First-principles data

When FeO2 in P42/mnm is calculated with r²SCAN+U, the theoretical density is 4.81 g/cm^3.